Sr3YSn12 in P4/mmm, #123 by r²SCAN (remark: metallic, and in good metals electrons carry most of the heat) => ratio of bulk to shear moduli (K/G) 1.85, speed of sound (longitudinal) 3.56 km s⁻¹, speed of sound (transverse waves) 1.99 km s⁻¹, average speed of sound 2.22 km s⁻¹, Debye characteristic temperature 218 K, amorphous limit of the lattice thermal conductivity 0.46 W/(m K)
Rb2PbCd2Te4 in C2/m, #12 by r2SCAN+rVV10 shifted to the HSE06 gap => n_∞ 2.68, high-frequency relative permittivity 7.18, optical constant n at 589 nm 3.05, optical anisotropy Δn in the long-wavelength limit 0.071, birefringence (λ = 589 nm) 0.108, direct absorption edge (α = 1 μm⁻¹) 2.39 eV
Sr2PtAgZn6 in C2/m, #12 by r²SCAN => interband ε_2 at 3 eV 5.8, interband ε_2 at 5 eV 4.2
KVO2(SO4)·3H2O in P21 by r²SCAN => electron density-of-states effective mass 9.0 m₀, effective density of states in the conduction band at 300 K 6.7e+20 per cm³, energy separation to the next conduction band 0.00 eV, effective hole mass 37 m₀, density of states effective mass of holes 23 m₀, N_V (300 K) 2.8e+21 per cm³
Mg9InGa2 in P4/mmm, #123 by r²SCAN => spectral extent of optical hyperbolicity 0.00 eV, average interband dielectric loss factor ε″ over the 800–2500 nm band 41
fcc Y by r²SCAN => shortest Y–Y bond length 3.61 Å
CoCr2Te4 in C2/m, #12 by r²SCAN => closest Co–Te contact distance 2.70 Å, closest Cr–Te contact distance 2.71 Å
Tl2TcBr6 in Fm-3m by r2SCAN+rVV10 => mean-field transition temperature T_MF 35 K, T_CW -104 K, total magnon bandwidth W_mag 12 meV, speed of the fastest magnons 9.3 km s⁻¹
SrLaPSe in R3m, #160 by r2SCAN+rVV10 shifted to the HSE06 gap => computed excess of the optical onset over the energy gap 0.29 eV, direct absorption edge (α = 10 μm⁻¹) 2.13 eV, direct contribution to the absorption coefficient at 589 nm 8.8 per μm, ideal solar cell efficiency η (thickness L = 0.5 μm, direct absorption) 20.7 %
CaCoC in P21/c by r²SCAN => L* value 72, CIELAB a* (+ red, − green) -1, b* 0.00, CIE 1976 a,b chroma 1
Fr2(HF2)F2 in P4/mmm, #123 by r²SCAN => hole eff. mass (ab plane) 23 m₀
BiAsO3 in P21/c, #14 by r2SCAN+rVV10 => Bi 6s orbital occupancy per atom 1.8, barycentre of the filled part of the Bi 6s band referenced to the valence band edge E_v -8.77 eV, Bi 6p orbital occupancy per atom 1.4, barycentre of the filled part of the Bi 6p band referenced to the valence band edge E_v -4.06 eV, As 4s orbital occupancy per atom 1.3, barycentre of the filled part of the As 4s band referenced to the valence band edge E_v -7.28 eV
C10H20I8S4 in P-1, #2 by r2SCAN+rVV10 => enthalpy of formation -0.12 eV per atom
Pb2Cu(PO4)2 in C2/m by HSE06 => computed E_g^dir 4.07 eV, computed electronic band gap E_g with SOC included 4.01 eV
CeNCl in R-3m by r2SCAN+SOC => valence-band spin splitting Δ_v 0.00 meV, valence-band linear Rashba/Dresselhaus spin-splitting coefficient 0.00 eV Å, conduction-band spin splitting 0.00 meV, conduction-band spin-splitting constant α 0.00 eV Å
AlTe in Fmm2 by r2SCAN+rVV10 => computed bandgap energy 1.15 eV